Calculated properties

crystal & symmetry & system & functional & remark & result \\
\hline
Y2Cu2Ag & P4/mbm & (211) surface & r2SCAN+rVV10 & - & surface energy σ 1.34 J/m² \\
(010)-oriented Ca$_{4}$DyO(BO$_{3}$)$_{3}$ surface & No. 8 & atoms: as cut & r2SCAN+rVV10 & from the mean of two faces 1.5 eV apart; 4f levels left out & semi-local DFT ionization potential (IP) 6.54 eV; semi-local DFT electron affinity (EA) 1.44 eV \\